Compound  Space group  Case  Method  Remark  Result
monoclinic ReMo3S8  Pm  (001) biaxial strain, ε∥ = +1.6%, ε⊥ = 0  DFT (LDA)  -  density of states within about 0.4 eV of the Fermi energy 0.263 states/eV per atom
monoclinic AgAuNi2  C2/m  AFM, alternating (100) planes  r2SCAN+rVV10  -  density of states within about 0.4 eV of the Fermi energy 0.910 states/eV per atom; largest local magnetic moment (spin contribution) 0.731 μ_B
monoclinic ordered Sn0.375Ge0.625  Pm  -  vdW-DF-cx  -  density of states within about 0.4 eV of the Fermi energy 0.086 states/eV per atom
WTiMo2S8  Pmm2  -  optB88-vdW  -  density of states within about 0.4 eV of the Fermi energy 0.306 states/eV per atom
trigonal Na2PO8Br  P3  same cell size and shape as Na2PO8Cl  DFT (LDA)  doubtful  density of states within about 0.4 eV of the Fermi energy 0.722 states/eV per atom
hexagonal Mo3TaS8  P-6m2  (0001) biaxial strain, ε∥ = -1.5%, ε⊥ = 0  PBE+D3(BJ)  -  density of states within about 0.4 eV of the Fermi energy 0.174 states/eV per atom; E(ε) − E(0) 7.462 meV per atom; average in-plane stress (tensile positive) -4.514 GPa
trigonal Mo3NbN4  P-3m1  -  r2SCAN+rVV10  -  density of states within about 0.4 eV of the Fermi energy 0.436 states/eV per atom
hexagonal ReTi3S8  P-6m2  under 0.5 GPa pressure  GFN1-xTB (tight binding)  doubtful: it relaxed to a cell whose proportions differ from the given one's by over 8%  density of states within about 0.4 eV of the Fermi energy 0.659 states/eV per atom
orthorhombic Al2Pt3Co3  Fmmm  nonmagnetic calculation  DFT (PBE)  -  density of states within about 0.4 eV of the Fermi energy 1.250 states/eV per atom
rhombohedral NbTi6N7  R-3m  -2.25% strain along [0001], no Poisson relaxation  DFT (PBE)  -  density of states within about 0.4 eV of the Fermi energy 0.418 states/eV per atom; E(ε) − E(0) 7.763 meV per atom; uniaxial stress σ (positive in tension) -11.32 GPa
OsFe2Pt  P4/mmm  -  AM05  -  density of states within about 0.4 eV of the Fermi energy 1.112 states/eV per atom; largest local magnetic moment (spin contribution) 2.365 μ_B
hexagonal titanium aluminum carbide 312  P63/mmc  -3% isotropic strain within the (0001) plane  revTPSS  doubtful: the average over energy may be far from the value at the Fermi level itself, and can even change the other way  density of states within about 0.4 eV of the Fermi energy 0.342 states/eV per atom